Pb2ZrTiO6 in #160, P_i center
functional: DFT-HSE06
remark: a lower state may be missing; the guest may have taken a host atom's site; a further charge may be stable; this method missed its lab check
lowest charge state that is stable: -3 e

wurtzite CdSe in P63mc, P on Se's site
functional: DFT-HSE06
remark: a lower state may be missing; a further charge may be stable; not checked against measurements
lowest charge state that is stable: -1 e